Computed values

1. SnWS2Se2 [P-6m2]: LDA (remark: doubtful: the cell and its end members may not have kept one structure) ΔH$_{mix}$ relative to WSSe (P-6m2) and SnSSe (P-6m2) 117.8 meV atom⁻¹